Simulation summary

crystal, case, method, remark, result
"indium zinc oxide (amorphous, 2 In per 1 Zn)", "O atom (bonded to 3 In and 1 Zn; 3.50 Å from the defect) at an O vacancy holding one H (charge +1; as H on metal; the missing O was bonded to 4 In; nearest metals In at 2.1 Å, In at 2.2 Å, In at 2.4 Å, In at 2.8 Å and Zn at 3.7 Å)", DFT (r2SCAN), "such values missed their lab check; a learned potential made the glass; the structure isn't a minimum in HSE06; the sign means little, as η is near 1", quadrupole coupling C_Q of ¹⁷O 1.78 MHz; field-gradient asymmetry η 0.94
clean Al(111), "band of the antisymmetric Mo-O stretch of O bonded to Al and Mo (mixed with the Al-O stretch of O bonded to Al and Mo; one mode per cell) at the reacting site after the step MoO2Cl2 → MoO2Cl* + Cl*, cell area 1.1 nm²", r2SCAN+rVV10, the product may have lower forms, mean length of the stretching bonds 1.849 Å; Cartesian force constant between the bond's two atoms (along the bond) 19.0 eV/Å²; share of the named motion in the band 65 %